Simulation summary

Formula	Space group	System	Method	Remark	Result
Mg₂₄Y₅	I4̄3m, No. 217	neutral V_Mg defect, Wyckoff position 24g (0.14, 0.14, 0.47), Mg-rich limit	r2SCAN	-	unrelaxed E_form 1.28 eV
Cu₃Ga₂Se₆O₁₈	P2₁/c, No. 14	neutral V_Se defect, 4e site (0.11, 0.69, 0.19), under Se-rich conditions	r2SCAN	ends as another defect, in which one O atom has moved into the empty site	unrelaxed E_form 7.60 eV; change in total magnetic moment 0.0 μB